DFT (PBE) gives hexagonal close-packed Os a formation energy per atom of 0.00 eV/atom.